Task: estimate the r²SCAN+SOC result for a W-for-Pd substitution in Pd2B (Pnnm) (1 in 16).
Answer: DOS within ~0.4 eV of EF 0.323 states/eV per atom

Q: What does HSE06 hybrid DFT give for a Ga-for-Nb substitution in NbS (P3m1) (1 in 18)?
A: The DOS within ~0.4 eV of EF is 0.493 states/eV per atom.

Q: What does HSE03 give for Nb6FeRh (Pm-3)?
A: The DOS within ~0.4 eV of EF is 0.566 states/eV per atom.

Task: estimate the DFT (PBEsol) result for Au6Cu (I4/mmm) (remark: doubtful: the cells may differ in a second way, such as a distortion that only some of them made, so their differences needn't come from the stated change).
Answer: DOS within ~0.4 eV of EF 0.308 states/eV per atom, arithmetic mean of the Voigt and Reuss shear moduli 29.24 GPa, E_VRH 83.09 GPa and largest normal-mode wavenumber at the simulation cell's Brillouin-zone center 200.4 1/cm

Task: estimate the r²SCAN+SOC result for Ni5Cu3In4 (P2/m).
Answer: DOS within ~0.4 eV of EF 0.504 states/eV per atom

Q: What does TM give for a neutral W vacancy (site 2 of 3) in Ta2W5Mo (Pbam) (32-atom cell)?
A: The DOS within ~0.4 eV of EF is 0.560 states/eV per atom.

Q: What does OFR2 give for TmBi2O4Cl (P4/mmm)?
A: The DOS within ~0.4 eV of EF is 0.386 states/eV per atom, the spin polarization near the Fermi level is -99.82 % and the highest spin moment of any atom is 1.821 μ_B.

Task: estimate the DFT (PBEsol) result for a neutral Ni vacancy in Sr2NiTaO6 (I4/m) (40-atom cell).
Answer: DOS within ~0.4 eV of EF 0.220 states/eV per atom, spin polarization near the Fermi level -11.76 %, net magnetic moment of the simulation cell (spin only) 0.416 μ_B and highest spin moment of any atom 0.105 μ_B

Q: What does DFT (PBEsol) give for a neutral O vacancy in NiTeO2 (R-3m) (32-atom cell)?
A: The DOS within ~0.4 eV of EF is 0.473 states/eV per atom, the spin polarization near the Fermi level is 9.90 %, the net magnetic moment of the simulation cell (spin only) is 3.882 μ_B and the highest spin moment of any atom is 1.435 μ_B.

Task: estimate the HISS result for a Hf-for-Ti substitution in TiMnGa4 (P4/mmm) (1 in 4).
Answer: DOS within ~0.4 eV of EF 0.200 states/eV per atom

Q: What does DFT (PBEsol) give for a Mo-for-Au substitution in purple plague (AuAl2) (6.25% Mo)?
A: The DOS within ~0.4 eV of EF is 0.384 states/eV per atom.

Task: estimate the vdW-DF3-opt1 result for a Zn-for-Hf substitution in 1T-HfTe2 (P-3m1) (1 in 9).
Answer: DOS within ~0.4 eV of EF 0.328 states/eV per atom

Q: What does TM give for C15 NbCr2 (Fd-3m)?
A: The DOS within ~0.4 eV of EF is 1.097 states/eV per atom.

Task: estimate the SOGGA11 result for Zr3GeSi (C2/m).
Answer: DOS within ~0.4 eV of EF 0.726 states/eV per atom

Task: estimate the AM05 result for Sc2HfZn6 (P6/mmm).
Answer: DOS within ~0.4 eV of EF 0.687 states/eV per atom

Q: What does HSE06 hybrid DFT give for a Pt-for-Sn substitution in A15 V3Sn (Pm-3n) (1 in 8)?
A: The DOS within ~0.4 eV of EF is 0.820 states/eV per atom.